DFT results

crystal & system & functional & remark & result \\
\hline
polar o-HfO$_{2}$ with 6.25% of the cations replaced by Si & σ = 0, one Hf$_{30}$Si$_{2}$O$_{64}$ SQS supercell, coherent polarization reversal with polar/spacer layer exchange & r2SCAN+rVV10 & not checked against measurements & polarization switching barrier 38.2 meV per formula unit; ΔE between final and initial polarization states, E$_{final}$ − E$_{initial}$, with dopants kept on their original sites -0.5 meV per formula unit; ferroelectric polarization P$_{s}$ along c, half of the total reversal 2P_s 41.3 μC cm⁻² \\
wurtzite-type GaN with yttrium substituted on 33.3% of the cation sites & (0001) layer, +2% biaxial strain, one quasi-random Ga$_{32}$Y$_{16}$N$_{48}$ structure, lowest polarization-inversion path found with no constraint on the path, 48 formula units & r2SCAN+rVV10 & not checked against measurements & polarization switching barrier 50.4 meV per formula unit \\
polar orthorhombic (Pca21) Hf$_{0.5}$Zr$_{0.5}$O$_{2}$ with Ca on 6.25% of the cation sites and Nb on 12.5% of the cation sites & fully relaxed, one Hf$_{13}$Zr$_{13}$Nb$_{4}$Ca$_{2}$O$_{64}$ SQS, lowest unconstrained polarization switching pathway found for 32 f.u. & r2SCAN+rVV10 & not checked against measurements & polarization switching barrier 35.5 meV per formula unit \\
wurtzite-type AlN with calcium substituted on 16.7% and hafnium on 16.7% of the cation sites & σ = 0, Al$_{32}$Ca$_{8}$Hf$_{8}$N$_{48}$ SQS (one configuration), homogeneous P reversal, wurtzite → h-BN-like → inverted wurtzite & r2SCAN+rVV10 & not checked against measurements & polarization switching barrier 161.3 meV per formula unit; ΔE between final and initial polarization states, E$_{final}$ − E$_{initial}$, with dopants kept on their original sites -15.8 meV per formula unit; ferroelectric polarization P$_{s}$ along c, half of the total reversal 2P_s 112.2 μC cm⁻² \\
polar o-ZrO$_{2}$ with 3.12% of the cations replaced by Sr and 1.56% of the O sites left vacant as compensation & (111) layer, -2% biaxial strain, one quasi-random Zr$_{31}$SrO$_{63}$ structure, lowest polarization-inversion path found with no constraint on the path, 32 formula units & HSE06 on r2SCAN+rVV10 geometries & not checked against measurements & polarization switching barrier 28.6 meV per formula unit \\
polar orthorhombic (Pca21) Hf0.5Zr0.5O2 with Al on 6.25% of the cation sites and compensating vacancies on 1.56% of the O sites & (111) film at -1% biaxial strain, one quasi-random Hf15Zr15Al2O63 cell, uniform polarization reversal with the polar and spacer layers swapping roles & r2SCAN+rVV10 & not checked against measurements & polarization switching barrier 33.0 meV per formula unit; ΔE between final and initial polarization states, E$_{final}$ − E$_{initial}$, with dopants kept on their original sites 18.0 meV per formula unit; ferroelectric polarization P$_{s}$ along c, half of the total reversal 2P_s 42.0 μC cm⁻²; OOP spontaneous polarization 24.8 μC cm⁻² \\
hexagonal wurtzite Al$_{0.75}$Sc$_{0.25}$N having Zn on 12.5% of its cation sites and compensating vacancies on 4.17% of its N sites & fully relaxed, one Al$_{30}$Sc$_{12}$Zn$_{6}$N$_{46}$ SQS, lowest unconstrained polarization switching pathway found for 48 f.u. & DFT (LDA) & not checked against measurements & polarization switching barrier 52.1 meV per formula unit \\
polar o-ZrO$_{2}$ with 6.25% of the cations replaced by Gd and 1.56% of the O sites left vacant as compensation & Zr$_{30}$Gd$_{2}$O$_{63}$ SQS (one configuration), (001) film strained biaxially by -3%, collective polarization reversal with role reversal of polar and spacer layers & DFT (PBEsol) & not checked against measurements & polarization switching barrier 26.2 meV per formula unit; ΔE between final and initial polarization states, E$_{final}$ − E$_{initial}$, with dopants kept on their original sites 17.3 meV per formula unit; ferroelectric polarization P$_{s}$ along c, half of the total reversal 2P_s 54.6 μC cm⁻² \\
polar o-Hf$_{0.5}$Zr$_{0.5}$O$_{2}$ with 6.25% of the cations replaced by Ti & Hf$_{15}$Zr$_{15}$Ti$_{2}$O$_{64}$ SQS (one configuration), (001) film strained biaxially by -2%, collective polarization reversal with role reversal of polar and spacer layers & DFT (r2SCAN) & not checked against measurements & polarization switching barrier 66.9 meV per formula unit; ΔE between final and initial polarization states, E$_{final}$ − E$_{initial}$, with dopants kept on their original sites 0.1 meV per formula unit; ferroelectric polarization P$_{s}$ along c, half of the total reversal 2P_s 59.4 μC cm⁻² \\
polar o-ZrO$_{2}$ with 3.12% of the cations replaced by Ge & zero stress, one Zr$_{31}$GeO$_{64}$ SQS supercell, coherent switching path through the t-phase & DFT (LDA) & not checked against measurements & polarization switching barrier 23.4 meV per formula unit; ΔE between final and initial polarization states, E$_{final}$ − E$_{initial}$, with dopants kept on their original sites 0.2 meV per formula unit; ferroelectric polarization P$_{s}$ along c, half of the total reversal 2P_s 52.4 μC cm⁻² \\
polar o-Hf$_{0.5}$Zr$_{0.5}$O$_{2}$ with 6.25% of the cations replaced by Mg and 3.12% of the O sites left vacant as compensation & σ = 0, one Hf$_{15}$Zr$_{15}$Mg$_{2}$O$_{62}$ SQS supercell, coherent polarization reversal with polar/spacer layer exchange & DFT (LDA) & not checked against measurements & polarization switching barrier 49.3 meV per formula unit; ΔE between final and initial polarization states, E$_{final}$ − E$_{initial}$, with dopants kept on their original sites 42.1 meV per formula unit; ferroelectric polarization P$_{s}$ along c, half of the total reversal 2P_s 47.3 μC cm⁻² \\
polar o-ZrO$_{2}$ with 12.5% of the cations replaced by Ti & σ = 0, one Zr$_{28}$Ti$_{4}$O$_{64}$ SQS supercell, coherent polarization reversal with polar/spacer layer exchange & DFT (PBEsol) & not checked against measurements; another path to the same state is lower & polarization switching barrier 62.5 meV per formula unit \\
polar orthorhombic (Pca21) HfO2 with Mg on 3.12% of the cation sites and compensating vacancies on 1.56% of the O sites & (111) film at -1% biaxial strain, one quasi-random Hf31MgO63 cell, uniform polarization reversal through the tetragonal structure & HSE06 on r2SCAN+rVV10 geometries & not checked against measurements & polarization switching barrier 63.2 meV per formula unit \\
wurtzite-type AlN with gallium substituted on 83.3% of the cation sites & σ = 0, Ga$_{40}$Al$_{8}$N$_{48}$ SQS (one configuration), homogeneous P reversal, wurtzite → h-BN-like → inverted wurtzite & r2SCAN+rVV10 & not checked against measurements & polarization switching barrier 463.3 meV per formula unit; ΔE between final and initial polarization states, E$_{final}$ − E$_{initial}$, with dopants kept on their original sites 0.0 meV per formula unit \\
polar o-ZrO$_{2}$ with 6.25% of the cations replaced by Sc and 1.56% of the O sites left vacant as compensation & fully relaxed, one Zr$_{30}$Sc$_{2}$O$_{63}$ SQS, lowest unconstrained polarization switching pathway found for 32 f.u. & DFT (r2SCAN) & not checked against measurements; its saddle is one of uniform reversal & polarization switching barrier 28.6 meV per formula unit \\
polar orthorhombic (Pca21) HfO$_{2}$ with In on 3.12% of the cation sites and Nb on 3.12% of the cation sites & fully relaxed, one Hf$_{30}$InNbO$_{64}$ SQS, uniform shift-across (SA) switching path through Pbcm, O passing through the cation planes & r2SCAN+rVV10 & not checked against measurements & polarization switching barrier 163.6 meV per formula unit; ΔE between final and initial polarization states, E$_{final}$ − E$_{initial}$, with dopants kept on their original sites 0.0 meV per formula unit; ferroelectric polarization P$_{s}$ along c, half of the total reversal 2P_s 68.2 μC cm⁻² \\
wurtzite AlN with Sc on 41.7% of the cation sites & (0001) film at -2% biaxial strain, one quasi-random Al28Sc20N48 cell, uniform polarization reversal through the layered hexagonal structure & DFT (PBEsol) & not checked against measurements & polarization switching barrier 254.7 meV per formula unit; ΔE between final and initial polarization states, E$_{final}$ − E$_{initial}$, with dopants kept on their original sites -2.4 meV per formula unit \\
polar orthorhombic (Pca21) HfO2 with Ti on 6.25% of the cation sites & (111) film at 0% biaxial strain, one quasi-random Hf30Ti2O64 cell, uniform polarization reversal through the tetragonal structure & DFT (r2SCAN) & not checked against measurements; the tetragonal structure is distorted & polarization switching barrier 76.1 meV per formula unit; ΔE between final and initial polarization states, E$_{final}$ − E$_{initial}$, with dopants kept on their original sites 2.1 meV per formula unit; ferroelectric polarization P$_{s}$ along c, half of the total reversal 2P_s 51.4 μC cm⁻² \\
Zr-doped Pca21 HfO$_{2}$, 50% of cation sites, with (100)-layered dopants occupying adjacent cation planes in sequence & zero stress, Hf$_{16}$Zr$_{16}$O$_{64}$ supercell, homogeneous polarization switching via the tetragonal phase & DFT (LDA) & not checked against measurements & polarization switching barrier 56.2 meV per formula unit; ΔE between final and initial polarization states, E$_{final}$ − E$_{initial}$, with dopants kept on their original sites 0.0 meV per formula unit; ferroelectric polarization P$_{s}$ along c, half of the total reversal 2P_s 56.8 μC cm⁻² \\
wurtzite AlN with Er on 16.7% of the cation sites & stress-free, one quasi-random Al40Er8N48 cell, uniform polarization reversal through the layered hexagonal structure & DFT (r2SCAN) & not checked against measurements & polarization switching barrier 240.2 meV per formula unit; ΔE between final and initial polarization states, E$_{final}$ − E$_{initial}$, with dopants kept on their original sites 4.4 meV per formula unit; ferroelectric polarization P$_{s}$ along c, half of the total reversal 2P_s 120.8 μC cm⁻² \\
wurtzite Al0.75Sc0.25N with Ca on 2.08% of the cation sites and Hf on 2.08% of the cation sites & stress-free, one quasi-random Al34Sc12HfCaN48 cell, lowest unconstrained path found for polarization reversal in 48 formula units & DFT (PBEsol) & not checked against measurements & polarization switching barrier 70.8 meV per formula unit \\
wurtzite-type AlN with ytterbium substituted on 4.17% of the cation sites & fully relaxed, one Al$_{46}$Yb$_{2}$N$_{48}$ SQS, lowest unconstrained polarization switching pathway found for 48 f.u. & DFT (r2SCAN) & not checked against measurements & polarization switching barrier 81.6 meV per formula unit \\
polar o-Hf$_{0.5}$Zr$_{0.5}$O$_{2}$ with 6.25% of the cations replaced by Sc and 1.56% of the O sites left vacant as compensation & (111) epitaxial film, biaxial strain of -1%, alloy modelled by one Hf$_{15}$Zr$_{15}$Sc$_{2}$O$_{63}$ SQS, spatially uniform switching by oxygen transit through the metal planes, via Pbcm & DFT (PBEsol) & not checked against measurements & polarization switching barrier 146.4 meV per formula unit; ΔE between final and initial polarization states, E$_{final}$ − E$_{initial}$, with dopants kept on their original sites 5.5 meV per formula unit; ferroelectric polarization P$_{s}$ along c, half of the total reversal 2P_s 65.8 μC cm⁻² \\
polar o-HfO$_{2}$ with 3.12% of the cations replaced by Ba and 1.56% of the O sites left vacant as compensation & (001) epitaxial film, biaxial strain of -3%, alloy modelled by one Hf$_{31}$BaO$_{63}$ SQS, spatially uniform switching by oxygen transit through the metal planes, via Pbcm & DFT (LDA) & not checked against measurements & polarization switching barrier 117.8 meV per formula unit; ΔE between final and initial polarization states, E$_{final}$ − E$_{initial}$, with dopants kept on their original sites -0.2 meV per formula unit; ferroelectric polarization P$_{s}$ along c, half of the total reversal 2P_s 63.3 μC cm⁻² \\